First-principles data

r²SCAN predicts that an O atom (bonded to 2 Ga and 2 Zn; to 1 In, 2 Ga and 2 Zn without the defect; 3.87 Å from the defect) at an O vacancy (charge 0; the missing O was bonded to 3 In; nearest metals In at 1.8 Å, In at 2.3 Å, In at 2.3 Å, Ga at 3.6 Å and Zn at 3.6 Å) in low-density amorphous InGaZnO4 (5.53 g/cm³) (remark: such values missed their lab check; a learned potential made the glass) has a ¹⁷O quadrupolar coupling constant C_Q of 3.24 MHz and an asymmetry parameter η of the electric field gradient tensor of 0.77.